1. restructured clean β-Ga2O3(010) after O-to-Cl exchange of 0.7 O nm⁻² at 2 Cl per O removed, in-plane supercell area: 1.37 nm2: r2SCAN+rVV10 (remark: a rebuilt layer, which a real surface needn't reach) ⟨q_Bader⟩, added Cl, CN_Ga = 2 -0.58 e, mean bonded Cl-Ga interatomic distance, added Cl attached to 2 Ga 2.377 Å
2. a rearranged form of fluorinated monoclinic ZrO2(-111), with F, after adsorbing 1.5 HF per nm², 1.33 nm² cell: r2SCAN+rVV10 ⟨q_Bader⟩, added H, CN_O = 1 0.65 e, mean bonded H-O interatomic distance, added H attached to 1 O 0.976 Å
3. hydroxylated monoclinic HfO2(001) with 7.6 μ-OH per nm², after adsorbing 1.9 HF/nm², in-plane supercell area: 1.05 nm2: r2SCAN+rVV10 ⟨q_Bader⟩, added H, CN_O = 1 0.61 e, mean bonded H-O interatomic distance, added H attached to 1 O 0.963 Å
4. rutile TiO2 with 3.5 substitutions per nm² (2 Br for one O) on its originally clean (110) facet, in-plane supercell area: 1.15 nm2: r2SCAN+rVV10 (remark: sensitive to the slab's thickness) ⟨q_Bader⟩, added Br, CN_Ti = 2 -0.49 e, mean bonded Br-Ti interatomic distance, added Br attached to 2 Ti 2.562 Å
5. α-quartz SiO2(0001) with 9.7 geminal silanols per nm², after replacing 0.7 OH per nm² by Cl, 1.44 nm² cell: r2SCAN+rVV10 ⟨q_Bader⟩, added Cl, CN_Si = 1 -0.77 e, mean bonded Cl-Si interatomic distance, added Cl attached to 1 Si 2.051 Å
6. initially bare Pt(110), after adsorbing 4.6 Cl per nm², 0.87 nm² cell: r2SCAN+rVV10 (remark: its electronic state is in doubt; r2SCAN+rVV10's magnetism here may be an artefact) ⟨q_Bader⟩, added Cl, CN_Pt = 2 -0.32 e, mean bonded Cl-Pt interatomic distance, added Cl attached to 2 Pt 2.369 Å
7. F-adsorbed RuAl(110) (θ = 8.0 F/nm², initially adsorbate-free surface), in-plane supercell area: 1.00 nm2: r2SCAN+rVV10 (remark: a rebuilt layer, which a real surface needn't reach; r2SCAN+rVV10's magnetism here may be an artefact) ⟨q_Bader⟩, added F, CN_Al = 2 -0.95 e, mean bonded F-Al interatomic distance, added F attached to 2 Al 1.855 Å
8. initially clean AlN(10-10) with 1.1 nm⁻² of N replaced, each by 3 Cl, in-plane supercell area: 0.93 nm2: r2SCAN+rVV10 ⟨q_Bader⟩, added Cl, CN_Al = 1 -0.84 e, mean bonded Cl-Al interatomic distance, added Cl attached to 1 Al 2.125 Å
9. GaN (0001) face bearing H2O on one in four first-layer Ga atoms and OH on all the others, once Br has displaced 5.7 OH/nm², in-plane supercell area: 1.05 nm2: r2SCAN+rVV10 (remark: a rebuilt layer, which a real surface needn't reach; the polar slab has an unscreened field; the starting surface has a lower form) ⟨q_Bader⟩, added Br, CN_Ga = 1 -0.54 e, mean bonded Br-Ga interatomic distance, added Br attached to 1 Ga 2.331 Å
10. Cl-covered Cu(110) at a coverage of 11.2 Cl atoms/nm², starting from the clean surface, in-plane supercell area: 0.72 nm2: r2SCAN+rVV10 (remark: a rebuilt layer, which a real surface needn't reach) ⟨q_Bader⟩, added Cl, CN_Cu = 3 -0.53 e, mean bonded Cl-Cu interatomic distance, added Cl attached to 3 Cu 2.331 Å
11. InP(110) slab with 6.1 HF per nm² adsorbed on its originally bare surface, in-plane supercell area: 1.47 nm2: r2SCAN+rVV10 ⟨q_Bader⟩, added H, CN_P = 1 -0.44 e, mean bonded H-P interatomic distance, added H attached to 1 P 1.414 Å
12. O-covered Al(111) at a coverage of 3.6 O atoms/nm², starting from the clean surface, in-plane supercell area: 0.83 nm2: r2SCAN+rVV10 average net Bader charge of O adatoms in fcc hollows, each bound to 3 Al -1.82 e, average d(O–Al) (added O at fcc site, bound to 3 Al) 1.824 Å
13. hydroxylated MgO(111) surface (13.1 bridging OH per nm²) after adsorption of 8.7 HF per nm², in-plane supercell area: 0.92 nm2: r2SCAN+rVV10 (remark: a rebuilt layer, which a real surface needn't reach) ⟨q_Bader⟩, added H, CN_O = 1 0.62 e, mean bonded H-O interatomic distance, added H attached to 1 O 0.974 Å
14. monolayer MoS2, after replacing 2.9 S per nm² by O, 1.40 nm² cell: r2SCAN+rVV10 ⟨q_Bader⟩, added O, CN_Mo = 3 -1.05 e, mean bonded O-Mo interatomic distance, added O attached to 3 Mo 2.088 Å
15. hydroxylated rutile SnO2(110), with 4.7 terminal OH and 4.7 bridging OH per nm², after replacing 9.3 OH per nm² by Cl, 1.29 nm² cell: r2SCAN+rVV10 (remark: sensitive to the slab's thickness) ⟨q_Bader⟩, added Cl, CN_Sn = 1 -0.57 e, mean bonded Cl-Sn interatomic distance, added Cl attached to 1 Sn 2.330 Å
16. originally adsorbate-free (111) facet of bixbyite In2O3 after an uptake of 6.8 HF per nm², in-plane supercell area: 1.78 nm2: r2SCAN+rVV10 (remark: a rebuilt layer, which a real surface needn't reach) ⟨q_Bader⟩, added F, CN_In = 2 -0.79 e, mean bonded F-In interatomic distance, added F attached to 2 In 2.226 Å